{"compound": "hydrogenated amorphous silicon carbide (SiC:H) with 42% H (modelled as Si40C44H60)", "system": "one CO2 molecule, at one cell's bottleneck, centred 1.55 Å from the nearest atom of the undisturbed glass, closest contact O to H 1.92 Å", "method": "r2SCAN+rVV10", "remark": "not checked against measurements; the glass is a bond-switching model; for the intact gas, which may also react with the glass", "permeation activation energy E_P (maximum along the most favorable pathway through the glass, measured from the free gas) [eV]": 2.14, "percolation barrier for diffusion through the glass, measured from the deepest site [eV]": 1.69, "ZPE correction to the activation energy of permeation [eV]": 0.05}
{"compound": "densified amorphous SiO2 network", "system": "one Xe atom, at the bottleneck of one simulation cell, within a ring of 9 Si and 9 O, centered 1.83 Å from the nearest atom of the unperturbed glass, shortest contact Xe···O 2.68 Å", "method": "rev-vdW-DF2 on r2SCAN+rVV10 geometries", "remark": "not checked against measurements; the glass is a bond-switching model", "permeation activation energy E_P (maximum along the most favorable pathway through the glass, measured from the free gas) [eV]": 5.56, "percolation barrier for diffusion through the glass, measured from the deepest site [eV]": 4.30}
{"compound": "porous carbon-doped oxide (SiCOH) with a methyl-to-silicon ratio of 2:3 (Si27C18O45H54 supercell)", "system": "one N2 molecule, single-cell bottleneck, center-to-nearest-atom distance 2.7 Å in the pristine glass, closest approach 2.87 Å between N and H", "method": "r2SCAN on r2SCAN+rVV10 geometries", "remark": "not checked against measurements; the glass is a bond-switching model; the top is approximate, as no saddle converged", "permeation activation energy E_P (maximum along the most favorable pathway through the glass, measured from the free gas) [eV]": -0.02, "percolation barrier for diffusion through the glass, measured from the deepest site [eV]": 0.02}
{"compound": "hydrogen-free a-SiOC containing 9 at.% carbon (Si42C10O64 cell)", "system": "one CH4 molecule, diffusion bottleneck of a single cell, in an Si12C1O11 ring, centered 2.7 Å from the closest atom of the guest-free glass, closest contact d(H–O) = 2.16 Å", "method": "r2SCAN+rVV10", "remark": "not checked against measurements; the glass is a bond-switching model", "permeation activation energy E_P (maximum along the most favorable pathway through the glass, measured from the free gas) [eV]": 0.00, "percolation barrier for diffusion through the glass, measured from the deepest site [eV]": 0.33, "ZPE correction to the activation energy of permeation [eV]": 0.07}
{"compound": "BPSG dielectric containing three boron and two phosphorus atoms per 14 silicon atoms (represented by Si28B6P4O75)", "system": "one CO molecule, at one cell's bottleneck, in a ring of 5 Si, 1 B, 1 P and 7 O atoms, centred 2.26 Å from the nearest atom of the undisturbed glass, closest contact C to B 2.58 Å", "method": "PBE0-D3(BJ) on r2SCAN+rVV10 geometries", "remark": "not checked against measurements; the glass is a bond-switching model", "permeation activation energy E_P (maximum along the most favorable pathway through the glass, measured from the free gas) [eV]": 0.73, "percolation barrier for diffusion through the glass, measured from the deepest site [eV]": 0.98}